Compound, Space group, System, Theory, Electron affinity [eV]
LiCaGaF6, P312, "(11-20) surface, 5.1 Å film", sX-LDA, 2.87